AgC4InN4 (#215), at 1.5 GPa
functional: GGA-PBEsol
static dielectric constant: 3.2